Computed values

formula & symmetry & case & method & result \\
\hline
PbTiO3 & R3m & (10-10) surface & r2SCAN & surface energy per unit area 0.9 J m-2 \\
Cs₄MgSb₂ & R3̄m & - & r2SCAN+rVV10 & calculated E_g 0.9 eV \\
MgCoIn & P4₂/mmc & (112)-oriented surface & r2SCAN & surface energy per unit area 1.1 J m-2 \\
Ni₂Be₃Si & R3̄m & - & r2SCAN & volume per atom 10 Å^3/atom \\